crystal, system, method, remark, result
"Zn2SnO4 (P4122) with Al replacing 12.5% of the Zn atoms, i.e. 3.1×10²¹ Al atoms per cm³", "neutral dopant in a periodic supercell, site coordinated by 6 O, undoped r2SCAN lattice parameters, without SOC", HSE06 on r²SCAN geometries, not checked against measurements, n/ND 1; calculated host Eg without dopants 3.228 eV
P42/mnm SnO2 with [I_O] = 1.7×10²¹ cm⁻³ (3.12% of O sites), "periodic array of neutral dopants, undoped r2SCAN lattice, site symmetry m, no SOC", TASK on r²SCAN geometries, "not checked against measurements; the host is distorted throughout the cell; another form is close in energy, and other methods may prefer it", n/ND 1
tin-doped InSb (F-43m) with a dopant concentration of 9.0×10²⁰ atoms/cm³ (6.25% of the indium replaced), "neutral dopant repeated periodically, cell clamped at the dopant-free r2SCAN+rVV10 lattice, SO coupling ignored", LAK on r²SCAN geometries, not checked against measurements, n/ND 1
InSb (F-43m) with Si on 3.12% of the In sites (4.5×10²⁰ cm⁻³), "periodic array of neutral dopants, at the undoped r2SCAN+rVV10 lattice, no spin-orbit coupling", HSE06 on r²SCAN geometries, not checked against measurements, n/ND 1; calculated host Eg without dopants 0.317 eV
tin-doped InSb (F-43m) with a dopant concentration of 4.5×10²⁰ atoms/cm³ (3.12% of the indium replaced), "neutral dopant repeated periodically, cell clamped at the dopant-free r2SCAN+rVV10 lattice, SO coupling ignored", LAK on r²SCAN geometries, not checked against measurements, n/ND 1
"Ce-doped InGaZnO4 (R3m, 11.1% of Zn sites substituted, 1.4×10²¹ cm⁻³)", "crystalline, separate Ga and Zn layers, periodic dopants (q = 0), undoped r2SCAN cell, w/o SOC", HSE06 on r²SCAN geometries, not checked against measurements; one dopant per cell can't show mixed charge states, n/ND 1
"GaN (hexagonal, P63mc) with 2.78% Zr occupancy on the Ga site (1.2×10²¹ cm⁻³)", "periodically repeated neutral dopants, lattice constants fixed at the undoped r2SCAN values, no SOC", LAK on r²SCAN geometries, not checked against measurements, n/ND 1
"O-site-doped InGaZnO4 (R3m, H/(H + O) = 1 at.%, N_H = 4.9×10²⁰ cm⁻³)", "Ga and Zn on distinct layers, neutral supercell dopants, site coordinated by 1 Ga + 3 Zn, host r2SCAN lattice constants, SOC neglected", DFT (r2SCAN), not checked against measurements, n/ND 1
MgZnO2 (Pmc2₁) containing 6.6×10²⁰ cm⁻³ Ce dopants on Mg sites (Ce occupancy of 3.12% of the Mg sites), "non-SOC calculation, ordered alloy host at its undoped r2SCAN lattice constants, periodic neutral impurity array", DFT (r2SCAN), not checked against measurements; one dopant per cell can't show mixed charge states, n/ND 1
β-Ga2O3:Ta (C2/m) with [Ta] = 1.6×10²¹ cm⁻³ (4.17% of the Ga sites), "ordered array of neutral impurities, 6 nearest-neighbor O, pure host's r2SCAN lattice, local symmetry Cs, spin-orbit coupling neglected", DFT (r2SCAN), not checked against measurements; one dopant per cell can't show mixed charge states, n/ND 1
AlN in the P63mc structure containing 6.7×10²⁰ oxygen impurities per cubic centimeter on 1.39% of the nitrogen lattice positions, "periodically repeated neutral dopants, lattice constants fixed at the undoped r2SCAN values, no SOC", TASK on r²SCAN geometries, not checked against measurements; one dopant per cell can't show mixed charge states, n/ND 1
BP (F-43m) at 6.25% Sn occupancy of the B site (2.7×10²¹ Sn atoms per cm³), "periodically repeated neutral dopants, lattice constants fixed at the undoped r2SCAN values, no SOC", LAK on r²SCAN geometries, not checked against measurements, n/ND 1
"c-SrTiO3:F (Pm-3m) with F_O on 4.17% of O sites, 2.1×10²¹ cm⁻³", "periodically repeated neutral dopants, lattice constants fixed at the undoped r2SCAN values, no SOC", HSE06 on r²SCAN geometries, not checked against measurements; forms that distort the whole host were lower, n/ND 1